| crystal | symmetry | system | experiment | method | calculated band gap [eV] |
|---|---|---|---|---|---|
| tetragonal ordered Ba₀.₅Sr₀.₅ZrO₃ | P4/mmm | under biaxial strain of -4.5% in the (001) plane | - | r²SCAN+rVV10 | 3.84 |
| monoclinic InCu₇O₄ | C2/m | under biaxial strain of +2.25% in the (001) plane, other dimensions fixed | - | PBE | 0.58 |
| trigonal ordered AlSe₀.₂₅S₀.₇₅ | P3m1 | - | - | PBEsol0 | 2.59 |
| orthorhombic copper aluminium diselenide | Amm2 | under biaxial strain of -1% in the (001) plane | unstrained CuAlSe2 (chalcopyrite, I-42d): band gap 2.65 eV (110 K, direct) | LDA | 0.00 |
| rhombohedral MnZrO₃ | R3̄ | - | - | HSE03 | 4.25 |
| orthorhombic ordered In₀.₅Al₀.₅N | Pmc2₁ | under biaxial strain of +2.4% in the (001) plane | In0.5Al0.5N (alloy, wurtzite, P63mc): optical gap 2.56 eV (film, sputtered on sapphire, degenerate n-type 10^20-10^21 cm-3, Burstein-Moss shifted) | PBE | 1.21 |
| trigonal CaCdAlSi₂ | P3m1 | lattice parameters set to SrCdAlSi₂ values | - | PBE | 0.00 |
| hexagonal CrTaS₄ | P6̄m2 | under biaxial strain of +4.5% in the (0001) plane | - | LDA | 0.00 |